formula & space group & functional & remark & result \\
\hline
HfGe$_5$N$_8$ & #82 & HSE & - & computed band-gap energy 2.9 eV \\
BaSrS2O8 & P-3m1 & TASK & doubtful & harmonic average of the effective mass of holes over crystal directions 3.351 mₑ \\
Sr$_2$AuSb & #225 & TPSS & - & volume per atom 31 Å^3/atom \\
TlGaCl$_6$ & #148 & BLYP & - & volume per atom 27 Å^3/atom \\
Sr$_2$CdO$_3$ & #71 & r²SCAN & - & computed band-gap energy 1.1 eV \\
YGaAl3N5 & Imm2 & r²SCAN & - & formation energy per atom -1.3 eV/atom \\
Cd$_2$ZnSeTeS & #9 & PBEsol+D3(BJ) & - & m$_e$* 0.10 mₑ \\
CsIrO2 & P-3m1 & HSE & - & volume per atom 15 Å^3/atom \\